SCAN gives ZnAlNO in Pmc21, orthorhombic a theoretical minimum direct band gap of 2.868 eV. rVV10 gives SnSiSe3 in P21/c a bulk modulus K of 23 GPa. GGA-PBEsol gives TlHfS2Cl in P21/m (+3% uniaxial strain along [010]) (remark: without LO-TO splitting) a highest phonon wavenumber at q = 0 (without LO–TO splitting) of 323 cm-1. GGA-PBEsol predicts that TaMnRh2 in P4/mmm has a theoretical density of 13.20 g cm⁻³, a mean nearest-neighbour distance of 2.683 angstrom, a lattice parameter a of 3.862 angstrom, a cell parameter along the c axis of 3.726 angstrom and an average Mn-site bond length (12 nearest neighbors) of 2.699 angstrom. AK13 predicts that CdPbO3 in R-3, rhombohedral (remark: doubtful) has an average high-frequency dielectric constant of 5.522 and a static refractive index n(0) averaged over directions of 2.350. In experiments on unstrained CdS (sphalerite, F-43m), the band gap is 2.4 eV. HSE gives zinc-blende CdS in F-43m, cubic (+4.5% shear strain between [110] and [001]) a theoretical E_gap of 1.80 eV. GGA-PBEsol predicts that hcp MoH has a theoretical E_gap of 0.00 eV. N12 gives face-centered cubic Au (-3% biaxial strain in the (111) plane) (remark: doubtful) a total energy per atom referenced to zero strain of 20.00 meV/atom. GGA-PBEsol predicts that Ge3SeTe2 in C2/c, monoclinic (remark: without LO-TO splitting) has a highest phonon wavenumber at q = 0 (without LO–TO splitting) of 171 cm-1. LDA gives InBSb2 in C222, orthorhombic (remark: doubtful: it includes the strain energy of another functional's geometry) a formation energy per atom of 0.55 eV/atom. GFN1-xTB (tight binding) gives NaAg4Br5 in I4/mmm, tetragonal (+1.6% biaxial strain in the (001) plane) a V/N of 25.3 Å3/atom. PET-OMat-S (machine-learned potential) gives BeZn4S3Te2 in R3m (-1% biaxial strain in the (10-10) plane) a total energy per atom referenced to zero strain of 1.513 meV/atom and a mean biaxial stress (tension positive) of -1.061 GPa.